Task: estimate the PBE+D3(BJ) result for Hf₂TiS₆ (C2/m, No. 12).
Answer: mean interlayer spacing ⟨d⟩ 5.682 Å

Task: estimate the r2SCAN result for Sn substituting for Ga in calcite-type GaBO3 (R-3c) (1 in 8).
Answer: net magnetic moment of the simulation cell (spin only) 1 μ_B

Q: What does PBE give for a (112̄0)-oriented ordered SnS₀.₂Se₀.₈ surface (R3̄m, No. 166) (t_film = 4.2 Å)?
A: The EA is 3.57 eV.

Q: What does PBE+D4 give for Ag₂Cu₂Al (I4mm, No. 107)?
A: The density of states within about 0.2 eV of the Fermi energy is 0.259 states/eV per atom.

Q: What does PBEsol give for a neutral Sb vacancy in half-Heusler LuNiSb (F-43m) (24-atom cell, from the pure elements)?
A: The formation energy E_f is 4.59 eV.

Task: estimate the LDA result for a (100)-oriented polar orthorhombic HfO₂ surface (Pca2₁, No. 29) (t_film = 10.5 Å).
Answer: EA 3.49 eV
When HfO2 (phase not stated) is measured, the electron affinity is 2.7 eV.

Q: What does PET-OMat-S (machine-learned potential) give for Ca3Ag2AuPSb2 (Pm)?
A: The cell volume per atom is 23.4 Å³ per atom.

Task: estimate the PBE result for the (001) surface of PdSi (P213) (9.8 Å film).
Answer: computed band gap 0.00 eV
In experiments on bulk PdSi (B31, Pnma), the band gap is 0 eV (a metal, no gap).